Computed values

Cr-Co compound CrCo$_{3}$ (space group #194)
functional: OFR2
largest site-resolved magnetic moment: 1.35 μB
magnetization: 0.27 T
magnitude of the spin polarisation P at the Fermi energy: 86 %

nickel cobalt oxide Ni$_{3}$Co$_{2}$O$_{6}$ (space group #12)
functional: r²SCAN+U
largest site-resolved magnetic moment: 1.64 μB
magnetization: 0.00 T
energy change from FM to the most stable non-FM ordering: -38 meV per magnetic atom